compound & space group & method & result \\
\hline
Y2PdTe3 & No. 62 & r²SCAN+rVV10 & mean atoms-in-molecules (AIM) basin volume for Y 16.4 Å^3; mean atoms-in-molecules (AIM) basin volume for Pd 22.8 Å^3; mean atoms-in-molecules (AIM) basin volume for Te 34.5 Å^3 \\
Na15Sn4 & I-43d & r2SCAN & mean atoms-in-molecules (AIM) basin volume for Na 13.4 Å^3; mean atoms-in-molecules (AIM) basin volume for Sn 89.3 Å^3 \\